DFT results

Y25Sb5Se18Cl2 (C2), close pair by DFT-PBEsol (remark: doubtful: the reference from which the result counts may be unsound) => E(pair) − E(isolated defects) -0.142 eV
In₂Pd₄LaSr₉ (#12), far configuration by DFT-PBEsol (remark: doubtful) => E(pair) − E(isolated defects) 0.072 eV
Ga₅NbSe₉ (#1), middle dopant–dopant configuration by WC (remark: doubtful: it includes the strain energy of another functional's geometry) => E(pair) − E(isolated defects) 0.005 eV
Ag8Al7Sn (Cm), far pair by PET-OMAD-S (machine-learned potential) => E(pair) − E(isolated defects) -0.197 eV
Be₁₃AsTe₁₂ (#1), far configuration by rVV10 (remark: doubtful) => E(pair) − E(isolated defects) 0.003 eV
LuCa₅Sr₃As₆ (#12), closely spaced impurity pair by r2SCAN+D3(BJ)-ATM (remark: doubtful) => E(pair) − E(isolated defects) -0.185 eV
Nb₁₆Y₂C₉ (#12), middle dopant–dopant configuration by DFT-r2SCAN (remark: doubtful) => E(pair) − E(isolated defects) -0.158 eV
Mo₂W₂Si₆GeC₉ (#160), middle dopant–dopant configuration by DFT-HSE06 (remark: doubtful: it includes the strain energy of another functional's geometry) => E(pair) − E(isolated defects) -3.099 eV
Mg6PSe5 (Cm), close pair by DFT-r2SCAN (remark: doubtful) => E(pair) − E(isolated defects) -1.534 eV
Ag4Te11SI4 (P1), far pair by DFT-r2SCAN => E(pair) − E(isolated defects) -0.039 eV
In4Ga2B2As7N (Cm), middle pair by r2SCAN+D3(BJ) (remark: doubtful: the reference from which the result counts may be unsound) => E(pair) − E(isolated defects) -1.299 eV
AgNi₇B₄ (#71), closely spaced impurity pair by CHGNet 0.3.0 (machine-learned potential) => E(pair) − E(isolated defects) 0.057 eV
Nb₆CS₇ (#6), far configuration by DFT-r2SCAN (remark: doubtful) => E(pair) − E(isolated defects) -0.117 eV
WSc₆Si₇ (#2), closely spaced impurity pair by DFT-PBEsol => E(pair) − E(isolated defects) -0.158 eV
Zr2Rh25 (R-3m), far pair by PET-OMat-S (machine-learned potential) => E(pair) − E(isolated defects) 0.087 eV
ZnNb₆BaO₉ (#8), closely spaced impurity pair by HSE12s (remark: doubtful: it includes the strain energy of another functional's geometry) => E(pair) − E(isolated defects) -0.770 eV
Al₁₉MgMo₄ (#1), closely spaced impurity pair by DFT-r2SCAN (remark: doubtful: the reference from which the result counts may be unsound) => E(pair) − E(isolated defects) 0.210 eV
Y₂₁Se₁₂Cl₂ (#2), middle dopant–dopant configuration by SevenNet-l3i5 (machine-learned potential) => E(pair) − E(isolated defects) -0.015 eV
Nb₁₆Hf₂C₁₅ (#1), far configuration by DFT-HSE06 (remark: doubtful: it includes the strain energy of another functional's geometry) => E(pair) − E(isolated defects) 0.138 eV
Ir₄Mo₁₁Cd (#141), far configuration by PET-OMat-S (machine-learned potential) => E(pair) − E(isolated defects) 0.558 eV
H₄Mn₂P₂SO₉ (#1), middle dopant–dopant configuration by vdW-DF-cx (remark: not the ground state; doubtful: it includes the strain energy of another functional's geometry) => E(pair) − E(isolated defects) 0.584 eV
Zr7TaHg8 (C2/m), far pair by DFT-r2SCAN (remark: doubtful: the cell, or its vacuum, may be too small for this result) => E(pair) − E(isolated defects) -0.027 eV
Zn₃Cd₄SeS₆ (#5), closely spaced impurity pair by DFT-PBEsol => E(pair) − E(isolated defects) -0.013 eV
Ta₂Sr₄PN₅ (#1), closely spaced impurity pair by HSE12s (remark: doubtful: it includes the strain energy of another functional's geometry) => E(pair) − E(isolated defects) -0.718 eV